DFT results

rev-vdW-DF2 gives CH3CCH on the Si/Ti-terminated C54 TiSi2(131) surface (a < b < c setting) a ΔZPE_ads of 0.08 eV, a Bader charge on the adsorbate (net) of -1.57 e, an adsorption-induced work function shift Δφ for a surface area of 1.11 nm² per adsorbate of -0.27 eV and a maximum harmonic vibrational wavenumber of the adsorbate of 2975 cm⁻¹.

rev-vdW-DF2 predicts that BCl3 on the (321) surface of molybdenum (remark: some starts fell apart, so it may be short-lived) has a ΔZPE_ads of -0.01 eV, a Bader charge on the adsorbate (net) of -0.88 e, an adsorption-induced work function shift Δφ for a surface area of 1.11 nm² per adsorbate of -0.01 eV and a maximum harmonic vibrational wavenumber of the adsorbate of 605 cm⁻¹.

rev-vdW-DF2 predicts that PH3 on the (0001) surface of ruthenium (remark: some starts fell apart, so it may be short-lived) has a ΔZPE_ads of 0.09 eV, a Bader charge on the adsorbate (net) of 0.15 e, an adsorption-induced work function shift Δφ for a surface area of 1.02 nm² per adsorbate of -0.61 eV and a maximum harmonic vibrational wavenumber of the adsorbate of 2320 cm⁻¹.

rev-vdW-DF2 predicts that CH2NH on the Al/Ir-terminated (110) surface of IrAl has a ΔZPE_ads of 0.09 eV, a Bader charge on the adsorbate (net) of -0.76 e, an adsorption-induced work function shift Δφ for a surface area of 1.02 nm² per adsorbate of -0.46 eV and a maximum harmonic vibrational wavenumber of the adsorbate of 3334 cm⁻¹.

rev-vdW-DF2 predicts that SiCl2F2 adsorbed on Ru/Si-terminated CsCl-type RuSi(110) has a ΔZPE_ads of 0.02 eV, a Bader charge on the adsorbate (net) of -0.04 e, an adsorption-induced work function shift Δφ for a surface area of 0.97 nm² per adsorbate of -0.12 eV and a maximum harmonic vibrational wavenumber of the adsorbate of 947 cm⁻¹.

rev-vdW-DF2 gives MoOI2 on Si-terminated tetragonal MoSi2(112) (remark: some starts fell apart, so it may be short-lived) a ΔZPE_ads of 0.04 eV, a Bader charge on the adsorbate (net) of -1.40 e, an adsorption-induced work function shift Δφ for a surface area of 1.24 nm² per adsorbate of 0.23 eV and a maximum harmonic vibrational wavenumber of the adsorbate of 660 cm⁻¹.